At the r²SCAN+rVV10 level, Y₅PSe₅ (space group No. 12) shows an Y 4d PDOS at EF (states/eV/Y atom) of 0.53, a P 3p PDOS at EF (states/eV/P atom) of 0.057 and a Se 4p PDOS at EF (states/eV/Se atom) of 0.054.
At the r2SCAN meta-GGA level, the zirconium gold germanide Zr₄AuGe (space group No. 124) shows a modulus of rigidity (G) of 49.5 GPa, a Young's modulus E of 131 GPa, a Poisson's ratio of 0.32, a volumetric mass density of 8.50 g/cm3, a hydrostatic bulk modulus of 122 GPa and a Ranganathan–Ostoja-Starzewski anisotropy index of 0.61.